α-cristobalite SiO2(101) with 4.9 single silanols per nm², etch step (*O)3Si(CH3) + HF(g) → (*O)2SiF(CH3) + *OH (HF breaking the Si-O back bond), 1.63 nm² cell by r2SCAN+rVV10 (remark: charges from the smooth valence density) → transition-state Bader charge q of the reacting silicon atom 3.12 e, transition-state Bader charge q of the reacting oxygen atom -1.55 e, transition-state Bader charge q of the reacting fluorine atom -0.82 e, transition-state Bader charge q of the reacting hydrogen atom 0.70 e
amorphous Si3N4 with surface densities of 4.3 NH2 and 4.3 NH per nm², reaction CH3O3S* + H2O → MeSO3H + OH* at a full inhibitor layer of methanesulfonic acid (bound by MeSO3H + NH2* → CH3SO3* + NH3; 3.4 per nm²), 1.16 nm² cell by r2SCAN+rVV10 (remark: one patch of a glass that a learned potential made; the slab has a lower form) → transition-state Bader charge of the reacting Si atom 3.19 e, transition-state Bader charge of the reacting H atom 0.63 e